formula & system & theory & remark & O K-edge XANES onset energy at σ = 0.25 Mb [eV] & absorption-weighted mean photon energy ⟨E⟩ at the O K edge from 528 to 548 eV [eV] & photon energy of the 1st of 4 absorption maxima at the oxygen K edge [eV] & O K-edge photoabsorption peak location (no. 2 of 4) [eV] & photon energy at the 3rd of 4 O K-edge absorption maxima [eV] & 4th peak energy in O K-XANES (of 4 peaks) [eV] \\
\hline
amorphous phase of InGaZnO4 (3 K/ps quench) & O atom (neighbours Ga at 2.02 Å (which has 5 O), In at 2.12 Å (5 O), In at 2.18 Å (6 O), Zn at 2.20 Å (5 O)), defect-free, quenched sample 3, 1 eV broadening, energy scale calibrated to ZnO's measured peak & r2SCAN with half a core hole & such values missed their lab check; a learned potential made the glass & 531.54 & 538.67 & 533.8 & 536.0 & 537.3 & 540.6 \\